Formula & Symmetry & Case & Theory & Remark & Substitution energy E$_{sub}$ [eV] \\
\hline
B$_2$CaGeO$_6$ & #148 & Bi substituting for Ge, 1/4 substitution & r²SCAN & - & 3.6 \\
6R-S$_2$Ta & #160 & Se substituting for Ta (site 2 of 2), 1/8 substitution & TM & doubtful: it includes the strain energy of another functional's geometry & 4.6 \\
wolframite-type MoNiO$_4$ & - & Rh substituting for Ni, 1/4 substitution & AM05 & not the ground state; doubtful: it includes the strain energy of another functional's geometry & 0.1 \\
Ga$_3$PSb$_2$ & #146 & In substituting for Ga (site 3 of 4), 1/24 substitution & N12 & doubtful: it includes the strain energy of another functional's geometry & 0.6 \\